Simulation summary

Q: What does DD-PBE0 on HSE06 geometries give for the B$_{\mathrm{Si}}$–B$_{\mathrm{Si}}$ complex in sinoite (disilicon dinitride oxide) (charge -1, spin 1/2, about C1 symmetry, nucleus: O with 2 Si at 1.62 to 1.63 Å, 2.82 Å from the atom with the most spin)?
A: The isotropic ¹⁷O hyperfine coupling a is -3.96 MHz, the axial ¹⁷O hyperfine coupling b (A∥ = a + 2b) is -2.95 MHz, the quadrupole coupling eQVzz/h of ¹⁷O is -5.58 MHz and the net spin on the atom (in its Voronoi cell) is 0.015 electrons.

Q: What does HSE06 on r2SCAN geometries give for GaAlAs2 (P-4m2) with S on 3.12% of the As sites (6.8×10²⁰ cm⁻³) (ordered alloy, periodic array of neutral dopants, at the undoped r2SCAN lattice, no spin-orbit coupling) (remark: not checked against measurements)?
A: The energy of the conduction valley at Γ relative to the band edge (undoped host) is 0.051 eV, the change on doping in the energy of the conduction valley at Γ relative to the band edge is -0.035 eV, the energy of the conduction valley at 0.94 of the way from Γ to M relative to the band edge (undoped host) is 0.254 eV and the change on doping in the energy of the conduction valley at 0.94 of the way from Γ to M relative to the band edge is 0.046 eV.

Task: estimate the r2SCAN+rVV10 result for initially bare α-Al2O3(1-102), after adsorbing 8.2 HBr per nm² (1.22 nm² cell) (remark: a rebuilt layer, which a real surface needn't reach).
Answer: highest occupied level of the slab's upper half (relative to vacuum) -7.51 eV and lowest unoccupied level of the slab's upper half (relative to vacuum) -3.63 eV

Q: What does HSE06 ΔSCF on r2SCAN geometries give for a Zn atom (neighbours O at 1.89, 1.98, 1.99 and 2.09 Å; nearest metal Zn at 3.20 Å) in amorphous In-Ga-Zn oxide (In:Ga:Zn = 2:1:2) (defect-free, quenched sample 6) (remark: not checked against measurements; a learned potential made the glass)?
A: The core-level Zn 2p binding-energy shift (relative to its element's mean in the defect-free film) is -0.13 eV.

Q: What does DFT-HSE06 give for the Y$_{\mathrm{Hf}}$–N$_{\mathrm{O}}$ complex in baddeleyite-type hafnium oxide (charge +3, spin 1/2, on the O site with 3 Hf at a mean 2.08 Å, about C1 symmetry, nucleus: O with 1 N at 1.36 Å and 3 Hf at 2.26 to 2.36 Å, 1.36 Å from the atom with the most spin)?
A: The isotropic ¹⁷O hyperfine coupling a is -13.7 MHz, the axial ¹⁷O hyperfine coupling b (A∥ = a + 2b) is -21.9 MHz, the quadrupole coupling eQVzz/h of ¹⁷O is -12.3 MHz, the field-gradient asymmetry η is 0.41, the net spin on the atom (in its Voronoi cell) is 0.112 electrons and the net s spin on the atom (in its PAW sphere) is 0.002 electrons.

Q: What does RPBE//r2SCAN+rVV10 give for the removal of one surface atom as GeCl4(g) on 2×1-reconstructed Si$_{0.5}$Ge$_{0.5}$(100) surface, one H on each dimer atom, after it has adsorbed 3.3 HCl per nm² (1.23 nm² cell) (remark: not checked against measurements; a rebuilt layer, which a real surface needn't reach; an upper bound; one random arrangement of the alloy)?
A: The removal energy (at the easiest site found, with any ligands taken from the surface) is 2.81 eV.

Q: What does DFT-PBEsol give for polar orthorhombic (Pca21) Hf0.5Zr0.5O2 with Ce on 12.5% of the cation sites ((001) film at +2% biaxial strain, one quasi-random Hf14Zr14Ce4O64 cell, uniform polarization reversal through the tetragonal structure) (remark: not checked against measurements)?
A: The energy of the reversed state relative to the start, with the dopants left in place is 2.8 meV per formula unit and the spontaneous polarization (half the charge switched along c) is 41.7 μC/cm².

Task: estimate the HSE06-D3(BJ)//r2SCAN+rVV10 result for the etch step F2(g) → 2 F (near the surface, with no covalent bond to it), with none of the surface's bonds parted, where those two aren't free atoms, but lie 2.0 Å apart as the molecule's anion (the first reaction of F2 near the Si-N back bond of (*N)2SiF2; once the site has reacted with 1 HF; the site also has a dative bond to *NH2) on β-Si3N4(0001) with 6.0 NH2 and 6.0 NH per nm² (1.50 nm² cell) (remark: not checked against measurements; its electronic state is in doubt; the gas has taken charge in one state, which semilocal DFT tends to put too low).
Answer: reaction energy (from the separated reactants to the product) -0.62 eV

Q: What does LAK on r2SCAN geometries give for an O atom (bonded to 2 Ga and 2 Zn; 2.87 Å from the defect) at an O vacancy (charge +2; the missing O was bonded to 3 Ga; nearest metals Ga at 2.3 Å, Ga at 2.4 Å, Ga at 2.7 Å, Zn at 2.9 Å and Ga at 3.1 Å) in amorphous oxide of Ga and Zn in the atomic ratio 2:1 (remark: such values missed their lab check; a learned potential made the glass; includes a lasting rearrangement of the glass)?
A: The quadrupole coupling C_Q of ¹⁷O is 2.55 MHz.

Task: estimate the r2SCAN with HSE06 band edges result for interstitial Co in PbZrO3 in Pbam (remark: a lower state may be missing; such peaks were too low in GaN).
Answer: emission peak if radiative (hole capture at charge +1) 0.96 eV

Task: estimate the harmonic transition-state theory on RPBE//rev-vdW-DF2 result for the reaction CH3OH* → CH3O* + H* on Si-terminated ZrSi2(021) (axes c < a < b).
Answer: log10 of the forward rate constant in s⁻¹ (200 °C) 10.2, log10 of the forward rate constant in s⁻¹ (300 °C) 10.7, log10 of the forward rate constant in s⁻¹ (400 °C) 11.1, log10 of the backward rate constant in s⁻¹ (300 °C, per site at unit coverages) -1.1 and log10 of the reaction probability per collision from the gas (300 °C) -4.3

Q: What does r2SCAN on r2SCAN+rVV10 geometries give for 2H-MoS2 (P63/mmc) with Si on 2.08% of the S sites (7.7×10²⁰ cm⁻³) (bulk layered crystal, periodic array of neutral dopants, at the undoped r2SCAN+rVV10 lattice, no spin-orbit coupling) (remark: not checked against measurements; one dopant per cell can't show mixed charge states)?
A: The number of free carriers per dopant in the host's bands is 0.00.